RbZnAs (P-6m2)
functional: r2SCAN
net magnetic moment μ: 0.00 μB/atom

Zn3Se3·8H2O (Imm2)
functional: r2SCAN+rVV10
V/N: 11.8 Å3/atom

PN₂H (P2₁2₁2₁)
functional: PBE
calculated smallest direct band-gap energy E_g,dir: 4.93 eV

Ni2TeO6 (P42/mnm)
functional: r2SCAN+U
V/N: 10.1 Å3/atom